Calculated properties

LaGe (lanthanum monogermanide) (Cmcm), (100) surface, 4.5 Å thin film | r²SCAN | mean distance to the nearest neighbour 2.758 Å | distance between the film's outermost nuclei 3.516 Å | shortest distance between two atoms 2.513 Å
Cu2Ag3 (R-3m), Pt_Ag (next to 12 Ag), sublattice concentration 1/21 | PBEsol | density of states within about 0.4 eV of the Fermi level 0.284 states/eV per atom
CrMo2W (F-43m) | r²SCAN | lattice constant a 6.181 Å
Mo3Ti2S10 (Cm) | PET-MAD-S 1.6 (machine-learned potential) (remark: doubtful: it includes the strain energy of another functional's geometry) | formation energy -1.14 eV/atom